DFT results

SrTeSe2 [Pm, #6]
functional: HSE06 + spin-orbit coupling
undoped thermopower at 600 K with ∇T along the direction of best electrical conduction: -297 uV/K
undoped thermopower at 900 K with ∇T along the direction of best electrical conduction: -255 uV/K
Seebeck coefficient S of the undoped material at 600 K along the axis of second-highest conductivity: -218 uV/K
Seebeck coefficient S of the undoped material at 900 K along the axis of second-highest conductivity: -222 uV/K
zero-doping Seebeck coefficient at 600 K in the third most conductive principal direction: -201 uV/K
zero-doping Seebeck coefficient at 900 K in the third most conductive principal direction: -67 uV/K

Ag3NbTe4 [P-43m, #215]
functional: r2SCAN+rVV10
atomic volume: 31.8 Å^3/atom

LaMg3Sb3 [R-3, #148], at 600 K
functional: r2SCAN+rVV10
κph: 1.7 W m⁻¹ K⁻¹
lattice thermal conductivity without isotope scattering: 1.7 W m⁻¹ K⁻¹
phonon thermal conductivity κph in grains of size 100 nm: 1.2 W m⁻¹ K⁻¹
phonon thermal diffusivity Dph: 1.3 mm²/s
isochoric heat capacity Cv: 1.33 MJ/(m³ K)
specific-heat-weighted anharmonic phonon linewidth in percent of frequency: 2.6

Mg2Si2As3P [C2, #5]
functional: r²SCAN
hole polaron coupling constant α: 0.25
electron Fröhlich coupling constant: 0.25

anatase TiO2 [I41/amd], electrons
functional: r2SCAN + spin-orbit coupling
Seebeck coefficient (1e+18 cm⁻³ doping, 900 K): -633 uV/K
Seebeck coefficient (1e+19 cm⁻³ doping, 900 K): -436 uV/K
Seebeck coefficient (1e+20 cm⁻³ doping, 900 K): -244 uV/K
Seebeck coefficient (1e+21 cm⁻³ doping, 900 K): -91 uV/K

Ca3SeO6 [R-3, #148], n-type carriers
functional: r2SCAN + spin-orbit coupling
Seebeck coefficient (1e+18 cm⁻³ doping, 300 K): -462 uV/K
Seebeck coefficient (1e+19 cm⁻³ doping, 300 K): -268 uV/K
Seebeck coefficient (1e+20 cm⁻³ doping, 300 K): -104 uV/K
Seebeck coefficient (1e+21 cm⁻³ doping, 300 K): -28 uV/K

YAg3Se3 [R-3, #148], n-type carriers
functional: r2SCAN + spin-orbit coupling
Seebeck coefficient (1e+18 cm⁻³ doping, 300 K): -268 uV/K
Seebeck coefficient (1e+19 cm⁻³ doping, 300 K): -104 uV/K
Seebeck coefficient (1e+20 cm⁻³ doping, 300 K): -30 uV/K

Sr3Al2SnO9 [P-3m1, #164]
functional: r²SCAN
root-mean-square displacement of Sr along one axis at 298 K: 0.081 Å
root-mean-square displacement of Al along one axis at 298 K: 0.062 Å
root-mean-square displacement of Sn along one axis at 298 K: 0.052 Å
root-mean-square displacement of O along one axis at 298 K: 0.088 Å